Computed values

polar orthorhombic (Pca21) HfO₂ with Sc on 3.12% of the cation sites and V on 3.12% of the cation sites, zero external stress, single Hf₃₀ScVO₆₄ SQS cell, concerted ferroelectric switching by O migration across the cation layers via Pbcm by r2SCAN+rVV10 => V/N_cation at the transition state 32.12 Å³, calculated energy band gap (at the transition state) 2.00 eV
t-Hf₀.₇₅Zr₀.₂₅O₂:Al (P42/nmc) with 6.25% Al on the cation sublattice and 1.56% charge-compensating V_O on the O sublattice, fully relaxed, single Hf₂₃Zr₇Al₂O₆₃ SQS by r2SCAN+rVV10 (remark: the tetragonal cell is distorted, and is tetragonal only on average) => volume/cation 33.01 Å³
GaN:Mg,Ta (8.33 and 4.17 cat%, respectively), layered hexagonal structure with the layers fixed flat, fully relaxed, single Ga₄₂Mg₄Ta₂N₄₈ SQS by r2SCAN+rVV10 => volume/cation 22.44 Å³, unit-cell c/a ratio 1.397
zinc blende AlN with Be on 16.7% of the cation sites and Ti on 16.7% of the cation sites, stress-free, one quasi-random Al32Be8Ti8N48 cell by r2SCAN+rVV10 => volume/cation 20.54 Å³
Zn and Sn co-doped wurtzite AlN (4.17% and 4.17% of cation sites, respectively), unstressed, one Al₄₄Zn₂Sn₂N₄₈ SQS, uniform polarity inversion across the flat-layer hexagonal state by r2SCAN+rVV10 => V/N_cation at the transition state 20.00 Å³, lattice parameter ratio c/a of the transition-state structure 1.288, calculated energy band gap (at the transition state) 3.20 eV
zinc and germanium co-doped zinc blende GaN, 16.7 at.% Zn and 16.7 at.% Ge on the cation sublattice, fully relaxed, single Ga₃₂Zn₈Ge₈N₄₈ SQS by r2SCAN+rVV10 => volume/cation 22.68 Å³
calcium and silicon co-doped zinc blende Al₀.₆₇Sc₀.₃₃N, 8.33 at.% Ca and 8.33 at.% Si on the cation sublattice, fully relaxed, single Al₂₄Sc₁₆Si₄Ca₄N₄₈ SQS by r2SCAN+rVV10 => volume/cation 24.02 Å³
Cd-doped wurtzite ZnO with Cd on 8.33% of cation sites, (0001)-oriented film at +1% biaxial strain, single Zn₄₄Cd₄O₄₈ special quasirandom structure by r2SCAN+rVV10 => volume/cation 24.24 Å³, unit-cell c/a ratio 1.573, mean dimensionless internal parameter, u 0.3863, mean in-plane stress (tensile positive) 2.0 GPa
Be and Ge co-doped wurtzite AlN (12.5% and 12.5% of cation sites, respectively), 0 GPa, one Al₃₆Be₆Ge₆N₄₈ quasirandom supercell, lowest of the unconstrained ferroelectric switching paths found, 48 formula units by r2SCAN+rVV10 => V/N_cation at the transition state 20.66 Å³, lattice parameter ratio c/a of the transition-state structure 1.621, calculated energy band gap (at the transition state) 3.22 eV
ZrO₂:(Y,Cl) in the polar Pca2₁ phase, 3.12% cation-site Y and 1.56% anion-site Cl, zero external stress, single Zr₃₁YO₆₃Cl SQS cell, concerted ferroelectric switching by O migration across the cation layers via Pbcm by r2SCAN+rVV10 => V/N_cation at the transition state 33.58 Å³, calculated energy band gap (at the transition state) 4.34 eV
polar orthorhombic (Pca21) Hf₀.₅Zr₀.₅O₂ with Ba on 3.12% of the cation sites and compensating vacancies on 1.56% of the O sites, film orientation (001), biaxial strain +1%, one Zr₁₆Hf₁₅BaO₆₃ SQS, switching path: uniform, via Pbcm, oxygen through the cation planes by r2SCAN+rVV10 => V/N_cation at the transition state 33.41 Å³, calculated energy band gap (at the transition state) 3.82 eV
polar orthorhombic (Pca21) Hf₀.₂₅Zr₀.₇₅O₂ with Sr on 6.25% of the cation sites and compensating vacancies on 3.12% of the O sites, fully relaxed, single Zr₂₃Hf₇Sr₂O₆₂ SQS by r2SCAN+rVV10 => volume/cation 34.22 Å³, ⟨δ_polar⟩ of the anions from fluorite sites 0.278 Å